{"compound": "Mg2Sc3Ag", "space_group": "P4/mmm", "method": "PBEsol", "N(E) within ~0.4 eV of EF [states/eV per atom]": 1.091}